Computed values

With BLYP, we obtain for trigonal Zn6IrCaBa (space group P3m1) (remark: doubtful: it includes the strain energy of another functional's geometry) a mixing enthalpy with respect to P-3m1 Ca2IrZn6 and P-3m1 Ba2IrZn6 of 50.82 meV atom⁻¹.